a shorted capacitor of polar (Pca21) Hf0.5Zr0.5O2 (001) between Ti-ended TiN(111) electrodes, 8 cation planes thick, ordered alloy, rock-salt TiN strained to fit the film, abrupt single-domain model, polarization counted from cubic fluorite, with 1/6 O removed for each outermost cation at its top interface, polarized away from the top interface, at the interface that the polarization points away from
functional: r²SCAN+rVV10
remark: not checked against measurements; the film became distorted at an interface
areal density of contacts between zirconium in the film and titanium in the electrode: 13.9 per nm²
minimum Zr(film)–Ti(electrode) interatomic distance d_min: 2.91 Å
average Zr–Ti contact length (Zr in the film, Ti in the electrode): 3.43 Å